HSE run on Si dangling bond (backed by two O and one Si) with P in place of the Si near the interface of SiO2 on Si(111), within non-crystalline SiO2, 1.4 Å from interface no. 1 (remark: one site in one model; not checked against measurements) finished: passivation reaction energy (negative if exothermic) exchanging atoms with black P and Si (Fermi level at mid-gap of Si) = 0.60 eV